β-Si3N4(0001) with 6.0 NH2 and 6.0 NH per nm², surface N atom (bonded to 3 H and Si; donating an H bond to N, donating an H bond to O; level with the adsorbate-free surface's top heavy atom) beside reacted hexafluoroacetylacetone (enol) (split into C5HF6O2 (with no bond to the surface) and H (on N)), coverage 0.67 per nm² by r2SCAN ΔSCF on r2SCAN+rVV10 geometries (remark: its lab check passed, but had no case like this; other products may be lower) => N 1s binding energy (referenced to the vacuum level of the adsorbate-free surface, calibrated to one measured line) 404.14 eV, N 1s BE shift from the substrate signal 3.72 eV, initial-state contribution to the N 1s core-level shift relative to the substrate peak 2.65 eV, final-state component of the N 1s CLS (referenced to the substrate line) 1.07 eV
SiO₂(101) (α-cristobalite, 4.9 NH₂ nm⁻²), N atom (in C9H24HfN3; bonded to 2 C and Hf; one of 2 alike) of the adsorbed product of the step N-H* + Hf(NEtMe)4 → N-Hf(NEtMe)3* + HNEtMe, coverage 0.61 × 10¹⁴ cm⁻² by HSE06 ΔSCF on r2SCAN+rVV10 geometries (remark: its lab check passed, but had no case like this; one of several forms of this termination; the surface is metastable, as it has a lower form; the product may have lower forms) => N 1s binding energy (referenced to the vacuum level of the adsorbate-free surface, calibrated to one measured line) 401.72 eV